Calculated properties

An O atom (bonded to 3 In and 1 Ga; 3.28 Å from the defect) at an O vacancy holding one H (charge +1; as H on metal; the missing O was bonded to 1 In, 1 Ga and 2 Zn; nearest metals Zn at 2.0 Å, Zn at 2.0 Å, Ga at 2.2 Å, In at 2.9 Å and Zn at 3.1 Å) in amorphous phase of In-Ga-Zn-O with 2:1:2 cation stoichiometry was studied in HSE06 on r²SCAN geometries (remark: such values missed their lab check; a learned potential made the glass; includes a lasting rearrangement of the glass), where its ¹⁷O quadrupolar coupling constant C_Q equals 3.08 MHz. A C atom (bonded to H, 2 C and Hf; one of 8 alike) of intact adsorbed Hf(MeCp)2Me(OMe) on hydroxylated (-111) surface of monoclinic HfO2 with 2.3 terminal and 2.3 bridging OH groups per nm² (0.76 nm⁻² coverage) was studied in HSE06 ΔSCF on r²SCAN+rVV10 geometries (remark: its lab check passed, but had no case like this), where its C 1s core-electron binding energy (CEBE) from the adsorbate-free substrate's vacuum level on a scale anchored to one measured line equals 289.64 eV. The band of the O-H stretch of weakly hydrogen-bonded OH bonded to two Al (the lower in wavenumber of 2 such; one mode per cell) at the reacting site after the step O-H* + MoOCl4 → O-MoOCl3* + HCl on OH-terminated α-Al2O3(0001) with 15.3 bridging OH nm⁻² (lateral cell size 1.4 nm²) was studied in r²SCAN+rVV10 (remark: such values missed their lab check in r2SCAN+rVV10; the product may have lower forms; rough for a hydrogen-bonded group), where its anharmonic frequency (Morse estimate) equals 3370 cm-1. the gas-phase reaction SiH3(hfac) → SiH3 + hfac (hfac: hexafluoroacetylacetonato) was studied in a collision-limit estimate on r²SCAN-D4//PBE0-D3(BJ) (remark: not checked against measurements), where its log10 k∞ (s⁻¹), upper bound, 200 °C equals -22.3, its log10 k∞ (s⁻¹), upper bound, 300 °C equals -15.0 and its log10 k∞ (s⁻¹), upper bound, 400 °C equals -9.9. AlN (wurtzite), Ca content 8.33% and Ti content 8.33% of cation sites ((0001) film, +2% biaxial strain, one Al40Ca4Ti4N48 SQS) was studied in r²SCAN+rVV10, where its average Bader charge of Al equals 2.49 e, its average Bader charge of Ca equals 1.44 e, its average Bader charge of Ti equals 2.05 e and its average Bader charge of N equals -2.37 e. Within ωB97M-V//r²SCAN+rVV10, the reaction Ga(CO)* + CO(g) → Ga(CO)2* at a top Ga atom (originally bonded to 3 F and 2 O) on fluorinated β-Ga2O3(010), θ(F) = 11.6 nm⁻² (lateral cell area of 1.37 nm²) (remark: not checked against measurements; a state may be metastable; the surface is metastable, as it has a lower form) is found to have an energy change on ligand uptake of 0.42 eV. HCl-induced Ge–N bond rupture in the oxidized germanium nitride surface model Ge(OH)3-NH2 under aqueous conditions (extra explicit H2O: 3, etchant: 1 mol/L, preassociated, mechanism: associative) was studied in LC-ωPBE-D3(BJ)/SMD//B3LYP-D4 (remark: this method missed its lab check), where its overall free-energy barrier ΔG‡ (25 °C, largest climb from the reactants or any earlier minimum, even an off-pathway one) equals 38.5 kJ/mol and its lg(k/s⁻¹) per bond from Eyring theory at 25 °C and c(preassociated etchant) = 1 mol/L equals 6.1. an isolated pair of neutral H and Cs atoms (lowest electronic state found, relative to the separate atoms) was studied in scalar-relativistic ωB97M-V (remark: not checked against measurements), where its V(r = 0.05 Å) equals 10209.2 eV, its V(r = 0.07 Å) equals 6371.4 eV, its V(r = 0.1 Å) equals 3698.9 eV, its V(r = 0.125 Å) equals 2567.3 eV, its V(r = 0.15 Å) equals 1885.3 eV and its V(r = 0.2 Å) equals 1134.8 eV. the reaction Ni(acac)* → Ni(CH3C(O)CHC(CH2)O)* + H* on Si-terminated NiSi2(111) (acac: acetylacetonate) was studied in optB88-vdW//rev-vdW-DF2 (remark: this method puts whole depositions too far uphill), where its reaction energy relative to isolated adsorbed species, without coadsorbate interactions equals -0.08 eV. the gas-phase conversion of SiF4 to SiClF3 via protonolysis by HCl with release of HF was studied in transition-state theory with Eckart tunneling on CCSD(T)//ωB97X-D3(BJ) (remark: the same calculation in ωB97M-V missed its lab check on rates), where its log₁₀ of the second-order rate constant (cm³ molecule⁻¹ s⁻¹) in the infinite-pressure limit at 100 °C equals -37.0, its log₁₀ of the second-order rate constant (cm³ molecule⁻¹ s⁻¹) in the infinite-pressure limit at 200 °C equals -31.9, its log₁₀ of the second-order rate constant (cm³ molecule⁻¹ s⁻¹) in the infinite-pressure limit at 300 °C equals -28.4 and its log₁₀ of the second-order rate constant (cm³ molecule⁻¹ s⁻¹) in the infinite-pressure limit at 400 °C equals -26.0. N2H4* → 2 NH2* on Ir(111) was studied in r²SCAN+rVV10//rev-vdW-DF2 (remark: the same calculation in rev-vdW-DF2 missed its lab check), where its activation energy from the adsorbed reactant equals 0.32 eV and its Ea,app (from the gas-phase reactant) equals -1.67 eV. An ordered monolayer of the thiol C8H18S (R-SH → RS* + H*, R = octyl, H* on a surface anion) on bare rutile SnO2(110) was studied in BEEF-vdW on rev-vdW-DF2 geometries (remark: not checked against measurements; sensitive to the slab's thickness; a small difference, which magnifies errors; at one density or more, the slab's gap closes, so charge may pass between its sides), where its reaction energy ΔEr per molecule inserted into the monolayer (from 3.11 to 4.66 molecules/nm², negative if downhill) equals -0.2 eV.